Crystal	Case	Theory	Remark	Number of contacts per unit area between film O and electrode Ni atoms [per nm²]	Shortest contact distance between film O and electrode Ni atoms [Å]	Average length of interfacial contacts between O atoms of the film and Ni atoms of the electrode [Å]	Number of contacts per unit area between film Zr and electrode Ni atoms [per nm²]	Shortest contact distance between film Zr and electrode Ni atoms [Å]	Average length of interfacial contacts between Zr atoms of the film and Ni atoms of the electrode [Å]
a shorted capacitor of tetragonal (P4mm) PbZr0.5Ti0.5O3 (001) between Ni(001) electrodes	16 cation planes thick, ending in (Zr,Ti)O2 below and PbO above, ordered alloy, fcc Ni strained to fit the film, single domain, polarized away from the top interface, at the interface that the polarization points toward	r2SCAN+rVV10	not checked against measurements; an interface reacted	12.6	2.04	2.05	15.7	2.33	2.86